pyrite-type OsS$_{2}$ (No. 205)
functional: DFT-PBEsol
formation enthalpy: -0.52 eV per atom
observed: formation enthalpy = -147 kJ/mol